Computed values

crystal & symmetry & system & experiment & functional & remark & result \\
\hline
orthorhombic SrSnO3 & Pnma & - & - & r²SCAN+rVV10 & - & bulk modulus K 167 GPa \\
ErNi5H6 & P3m1, trigonal & - & - & DFT (r2SCAN) & - & heat of formation -0.21 eV/atom \\
ordered CdSe$_{0.75}$S$_{0.25}$ & Pmn2$_1$, orthorhombic & - & - & r²SCAN+rVV10 & - & density 5.42 g cm⁻³; energy above the lowest-energy combination of other phases 2 meV atom⁻¹; E$_{coh}$ per atom 2.80 eV/atom \\
PdAu$_4$In$_2$ & Cmmm, orthorhombic & - & - & DFT (r2SCAN) & - & resistivity ρ at 300 K 15.7 micro-ohm cm \\
trigonal barium disilicide & - & - & - & phonons alone in r²SCAN, at 300 K & - & r2SCAN electron mean free path at 300 K, including any spin-orbit correction 9.1 nm; intrinsic (phonon-limited) resistivity ρ at 300 K 32.03 micro-ohm cm \\
Tl$_2$Te$_3$O$_7$ & P$\bar{1}$, triclinic & - & - & DFT (r2SCAN) & without LO-TO splitting & top zone-centre optical mode 765 1/cm \\
Ca$_2$NiWO$_6$ & Fm$\bar{3}$m, cubic & - & - & the spin-polarised Bethe-Salpeter equation (on G0W0's levels from HSE06) & - & lowest d-d exciton energy (BSE) 1.71 eV \\
magnesium hexafluorostannate (MgSnF$_6$) & R$\bar{3}$, rhombohedral & spin-restricted & - & DFT (r2SCAN) & - & G 32.1 GPa; Young's modulus (Y) 65.8 GPa \\
tetragonal thallium monoselenide & - & - & electronic permittivity = 12 & r²SCAN, on the structure from HSEsol & - & high-frequency dielectric constant calculated with r2SCAN 10.51 \\
SrGaSbO$_5$ & P$\bar{1}$, triclinic & - & - & DFT (r2SCAN) & - & heat of formation -2.27 eV/atom \\
Mg$_3$Al$_2$Se$_6$ & R3, rhombohedral & - & - & TASK & - & calculated TASK band gap indirectness (E$_{dir}$ − E$_g$) 0.01 eV \\
CaCdSe$_2$ & Pmn2$_1$, orthorhombic & - & - & r²SCAN+rVV10 & - & volume 31.4 A^3/atom \\